Computed values

* indium zinc oxide (amorphous, 5 In per 1 Zn), Zn atom (bonded to 4 O; 2.98 Å from the defect) at interstitial H (charge -1; as H on metal; nearest metals In at 1.9 Å, In at 2.0 Å, In at 2.8 Å, Zn at 3.0 Å and In at 3.2 Å): r2SCAN (remark: not checked against measurements; a learned potential made the glass; usually not the lowest form at this charge; includes a lasting rearrangement of the glass; without the cell's charged background, about 0.2 eV higher per unit of positive charge; with the core hole its sign may differ) initial-state zinc 1s core-electron binding energy minus its mean value in the film without defects -0.20 eV, defect-induced initial-state shift in the Zn 1s binding energy of the same atom -0.04 eV